Within r2SCAN meta-GGA, KAgN₂S₆ [No. 160] (remark: doubtful: the cell and its end members may not have kept one structure) is found to have a formation energy referenced to the R3m phases of KNS₃ and AgNS₃ of 17.24 meV per atom.